First-principles data

* AgCl6ScZn (#163): r2SCAN energy separation between the two highest valence bands 0.00 eV